Formula  Symmetry  Case  Theory  Remark  Result  observed
MnFe2Co  P3m1  (11-20)-oriented surface, film thickness 6.1 Å  PBEsol  doubtful  work function 4.53 eV  -
Ga2AlAs3  Imm2  (100)-oriented surface, film thickness 4.1 Å  rSCAN  -  ionization potential 5.70 eV  -
IrPtO4  Pmmm  -  revPBE  -  density of states within about 0.4 eV of the Fermi level 0.504 states/eV per atom  -
In2GaAlO6  R3  neutral indium vacancy (V(In)) (site 1 of 2), 40-atom supercell, referenced to the pure elements  AM05  doubtful: it includes the strain energy of another functional's geometry  formation energy 8.38 eV  -
hcp copper  -  (0001)-oriented surface, film thickness 16.6 Å  SCAN  doubtful: it includes the strain energy of another functional's geometry  surface energy 1.57 J/m²  Cu (Fm-3m): mean surface energy = 1.65 J/m²
BiSbSeTe2  R3m  P substituting for Se, 1 in 7  rSCAN  -  theoretical widest gap near the Fermi level 0.236 eV; theoretical gap between filled and empty levels 0.000 eV  -
BiSbSTe2  R3m  ultrathin sheet, 3L  PBE+D3  doubtful  work function 5.84 eV  -
α-NaAlO2  R-3m  under +1.2% of biaxial strain in the (0001) plane (on the ordered crystal's own axes)  HSE03  -  theoretical widest gap near the Fermi level 5.967 eV; theoretical gap between filled and empty levels 5.967 eV  -